First-principles data

GGA-PBEsol gives TaTiGe$_{2}$ in Amm2 an energy of formation of -0.36 eV/atom.
r²SCAN predicts that an isolated sheet of MoTaTe$_{4}$ has an energy of formation of -0.31 eV/atom.